{"formula": "ScPb2NbO6", "sg": "Amm2", "case": "N substituting for O (next to 2 Sc), 16.7% N", "xc": "DFT-PBEsol", "unit-cell edge length a [Å]": 8.014, "b-axis lattice constant [Å]": 5.822, "c-axis length [Å]": 5.975, "avg. dopant–NN distance (2 neighbors) [Å]": 2.137, "change in cell volume per atom [%]": 1.534}
{"formula": "cubic CoTiF6", "sg": "Fm-3m", "case": "V_Co[0] defect, 32-atom cell, from the pure elements", "xc": "DFT-PBEsol", "remark": "not the ground state", "formation energy [eV]": 2.81}